Computed values

We ran DFT-r2SCAN on Ti8AlGe2 (C2/m) and found that its ΔHf is -0.40 eV atom⁻¹.
We ran DFT-r2SCAN on Mn5Fe3 (#65) and found that its R(450 nm) is 54 %, its R(550 nm) is 62 %, its R(633 nm) is 62 % and its R(650 nm) is 62 %.
We ran r2SCAN + SOC on AgMg2GaTe4 (#121) and found that its depth of the split-off band below the valence-band maximum is 0.68 eV, its energy separation of the spin-split valence bands is 5 meV, its valence-band linear Rashba/Dresselhaus spin-splitting coefficient is 0.22 eV Å, its conduction-electron spin splitting is 0.00 meV and its coefficient α of the linear-in-k spin splitting in the conduction band is 0.06 eV Å.
We ran DFT-r2SCAN on Ti3Zn7 (#12) (remark: metallic, and in good metals electrons carry most of the heat) and found that its B/G ratio is 2.12, its longitudinal wave velocity is 5.12 km/s, its transverse acoustic velocity is 2.76 km/s, its vm is 3.08 km/s, its Debye temperature TD is 374 K and its κ_min is 0.99 W m-1 K-1.